Simulation summary

compound; symmetry; case; functional; cleavage energy [J m-2]
PtS2; P-3m1; sheet, 3 layers; PBE+D3(BJ); 0.61